AgC2Se2O6F6 (P-1)
functional: r2SCAN+D3(BJ)
density: 3.333 g/cm³
mean distance to the nearest neighbour: 1.526 Å
lattice constant a: 5.046 Å
lattice constant b: 5.134 Å
lattice constant c: 11.16 Å

Ag2CuSn (Fm-3m)
functional: r2SCAN
density: 9.452 g/cm³
mean distance to the nearest neighbour: 2.832 Å
lattice constant a: 6.540 Å
mean distance from the Ag site to its 8 nearest neighbours: 2.832 Å

Ca4Cu8GaGeAs6 (I-42m)
functional: r2SCAN
density: 6.023 g/cm³
mean distance to the nearest neighbour: 2.560 Å
lattice constant a: 5.792 Å
lattice constant c: 20.72 Å
mean distance from the Ga site to its 4 nearest neighbours: 2.491 Å

LuV4Cu3O12 (Im-3)
functional: r2SCAN
density: 6.566 g/cm³
mean distance to the nearest neighbour: 1.958 Å
lattice constant a: 7.275 Å
mean distance from the Lu site to its 12 nearest neighbours: 2.517 Å

BeCu2F4 (I-42m)
functional: r2SCAN
density: 4.531 g/cm³
mean distance to the nearest neighbour: 1.737 Å
lattice constant a: 5.499 Å
lattice constant c: 5.142 Å
mean distance from the Cu site to its 4 nearest neighbours: 2.196 Å

Cr2BiTe6 (P-31m), ferromagnetic (11-20) sheets with alternating magnetization
functional: PBEsol
density: 7.263 g/cm³
mean distance to the nearest neighbour: 2.724 Å

CuCr2S4 (C2/m)
functional: PBEsol
remark: not the ground state
density: 4.879 g/cm³
mean distance to the nearest neighbour: 2.292 Å
lattice constant a: 12.21 Å
lattice constant b: 3.277 Å
lattice constant c: 5.590 Å
β of the conventional cell: 115.8 °

Sr2AgCd (P21/m)
functional: r2SCAN
density: 4.864 g/cm³
mean distance to the nearest neighbour: 3.165 Å
lattice constant a: 6.543 Å
lattice constant b: 4.771 Å
lattice constant c: 9.231 Å
β of the conventional cell: 110.4 °

Ba2LaCoO6 (Fm-3m), under biaxial strain of +2% in the (001) plane
functional: r2SCAN
density: 6.252 g/cm³
mean distance to the nearest neighbour: 2.139 Å
shortest distance from La to its first shell of neighbours: 2.282 Å
longest distance from La to its first shell of neighbours: 2.381 Å
strain normal to the (001) plane: -0.852 %

MnRu (Imma)
functional: r2SCAN
density: 9.418 g/cm³
mean distance to the nearest neighbour: 2.590 Å
lattice constant a: 3.030 Å
lattice constant b: 4.199 Å
lattice constant c: 8.646 Å
mean distance from the Mn site to its 8 nearest neighbours: 2.625 Å

Zr3VCN3 (P4/mmm)
functional: r2SCAN
remark: not the ground state
density: 6.719 g/cm³
mean distance to the nearest neighbour: 2.248 Å
lattice constant a: 4.562 Å
lattice constant c: 4.497 Å
mean distance from the V site to its 6 nearest neighbours: 2.270 Å

Zr3NbO8 (Pmm2)
functional: r2SCAN
density: 6.142 g/cm³
mean distance to the nearest neighbour: 2.054 Å
lattice constant a: 3.592 Å
lattice constant b: 7.174 Å
lattice constant c: 5.190 Å
mean distance from the Nb site to its 4 nearest neighbours: 2.028 Å

Li7TaO6 (R3)
functional: r2SCAN
density: 4.229 g/cm³
mean distance to the nearest neighbour: 1.911 Å
lattice constant a: 5.512 Å
lattice constant c: 14.57 Å
mean distance from the Ta site to its 6 nearest neighbours: 2.009 Å

C14H20CuF12N2O2 (P2/c), at p = 1.5 GPa
functional: r2SCAN+D3(BJ)
density: 2.056 g/cm³
mean distance to the nearest neighbour: 1.200 Å
shortest distance from H to its first shell of neighbours: 1.017 Å
longest distance from H to its first shell of neighbours: 1.091 Å
change in volume: -10.33 %

UNiBi2 (P4/nmm)
functional: PBEsol
remark: not the ground state
density: 13.21 g/cm³
mean distance to the nearest neighbour: 2.878 Å
lattice constant a: 4.487 Å
lattice constant c: 8.928 Å
mean distance from the Bi site to its first shell of neighbours: 3.099 Å

Sc7BiO4Te8 (I4mm)
functional: r2SCAN
density: 5.643 g/cm³
mean distance to the nearest neighbour: 2.528 Å
lattice constant a: 5.619 Å
lattice constant c: 29.99 Å
mean distance from the Te site to its first shell of neighbours: 2.910 Å

C22H15I2O6P (P1)
functional: rVV10
density: 2.010 g/cm³
mean distance to the nearest neighbour: 1.217 Å
lattice constant a: 7.987 Å
lattice constant b: 8.604 Å
lattice constant c: 9.567 Å
mean distance from the I site to its first shell of neighbours: 2.160 Å

V7InN2 (P4/mmm)
functional: PBEsol
density: 6.705 g/cm³
mean distance to the nearest neighbour: 2.117 Å
lattice constant a: 4.037 Å
lattice constant c: 7.590 Å
mean distance from the V site to its first shell of neighbours: 2.341 Å

CsHg2P (I41/amd)
functional: r2SCAN
density: 5.150 g/cm³
mean distance to the nearest neighbour: 2.909 Å
lattice constant a: 9.950 Å
lattice constant c: 7.361 Å
mean distance from the Hg site to its 2 nearest neighbours: 2.652 Å

VTe2 (Pnnm)
functional: PBEsol
remark: not the ground state
density: 7.431 g/cm³
mean distance to the nearest neighbour: 2.635 Å
lattice constant a: 5.907 Å
lattice constant b: 6.726 Å
lattice constant c: 3.444 Å
mean distance from the V site to its 6 nearest neighbours: 2.643 Å

GaAlBP3 (Cm)
functional: HSE06
density: 3.232 g/cm³
mean distance to the nearest neighbour: 2.114 Å
lattice constant a: 12.11 Å
lattice constant b: 3.601 Å
lattice constant c: 5.235 Å
β of the conventional cell: 115.5 °

Mn3Au5 (P4/mmm)
functional: r2SCAN
density: 14.28 g/cm³
mean distance to the nearest neighbour: 2.764 Å
lattice constant a: 3.378 Å
lattice constant c: 11.71 Å
mean distance from the Mn site to its first shell of neighbours: 2.939 Å

Sc4AlSiNO8 (P21/c)
functional: PBEsol
density: 3.665 g/cm³
mean distance to the nearest neighbour: 1.850 Å
lattice constant a: 7.062 Å
lattice constant b: 9.822 Å
lattice constant c: 10.40 Å
β of the conventional cell: 108.7 °

Ti8P2Sb5As (Fmm2)
functional: PBEsol
density: 6.075 g/cm³
mean distance to the nearest neighbour: 2.596 Å
lattice constant a: 7.571 Å
lattice constant b: 12.33 Å
lattice constant c: 13.22 Å
mean distance from the Ti site to its first shell of neighbours: 2.790 Å